When Li₂NbOsO₆ in R3̄ is calculated with SevenNet-0 (machine-learned potential), the energy of formation is -1.9 eV/atom.
When the (11-20) surface of AlB2-type ZrB2 in P6/mmm (6.3 Å film) is calculated with PET-MAD-S 1.6 (machine-learned potential), the surface energy is 3.3 J/m2.
When a neutral Te vacancy in Cu3TeS3Cl in R3m (32-atom cell) is calculated with mBJ, the calculated widest gap near the Fermi level is 0.717 eV and the calculated gap between filled and empty levels is 0.000 eV.
We ran DFT (PBEsol) on YSc₂InAlN₅ in Imm2 (remark: doubtful: the cell and its end members may not have kept one structure) and found that its energy of mixing from Sc3InAlN5 and Y3InAlN5 in the Imm2 structure is 4.2 meV/atom.
We ran revPBE on ScTaO₄ (scandium tantalate) in Cmc2₁ and found that its calculated band gap is 3.7 eV.
We ran DFT (PBEsol) on neutral As on the Zn site (site 1 of 2) in CrZn₃As₂Cl₂ in Cmm2 (32-atom host supercell) and found that its density of states within about 0.4 eV of the Fermi level is 0.230 states/eV per atom, its spin polarisation near the Fermi level is 57.42 %, its net spin moment of the cell is 13.05 μB and its largest spin moment on one atom is 3.081 μB.
When a two-dimensional crystal of In₄Ga₂TeSe₅ in Cm (2 monolayers) is calculated with HSE06@PBE, the ionization energy is 5.8 eV.
We ran PBE+D3 on rutile-type silica (100) (slab thickness = 6.4 Å) (remark: doubtful: it includes the strain energy of another functional's geometry) and found that its surface energy is 1.3 J/m2. Experiment gives SiO2 (amorphous) a mean surface energy of 0.259 J/m² (296 K, heat of solution).
We ran PBE+D3(BJ) on a sheet of WSSe in P3m1 (3 layers) and found that its mean distance to the nearest neighbour is 2.454 Å, its height between the outermost atoms is 15.77 Å and its mean spacing of the layers is 6.251 Å.
We ran DFT (PBE) on SnO₂ (tin dioxide) in P3₁21 and found that its lattice constant a is 5.482 Å and its lattice constant c is 6.383 Å.
When a slab model of the (110) surface of NiFe (ca. 10 Å thick) is calculated with WC, the work function is 4.4 eV.
When Sn substituting for Al (site 4 of 4) in MgZnAl4O8 in P1 (1 in 8) is calculated with r2SCAN meta-GGA (remark: doubtful), the net spin moment of the cell is 0.125 μB and the largest spin moment on one atom is 0.043 μB.
When a sheet of VSnS2Se2 in C2/m (1 layer) is calculated with vdW-DF2, the net moment is 0.2 μB/atom.
When a substitutional Te impurity at the Se site (site 2 of 2) in KSbSe₂ in P2/c (1-in-16 replacement) is calculated with DFT (PBE), the lattice constant a is 6.677 Å, the lattice constant b is 6.692 Å, the lattice constant c is 13.57 Å, the mean distance from the doped site to its nearest neighbour is 2.823 Å and the change in volume per atom is 1.324 %.
We ran DFT (PBEsol) on TaNb₂C₃ (101̄0) in P3̄m1 (slab thickness = 8.2 Å) and found that its density of states within about 0.2 eV of the Fermi level is 0.368 states/eV per atom.
When InW in Pm3̄m is calculated with r2SCAN meta-GGA, the density of states within about 0.4 eV of the Fermi level is 0.892 states/eV per atom and the energy of mixing from W and In in the Im-3m structure is 965.2 meV/atom.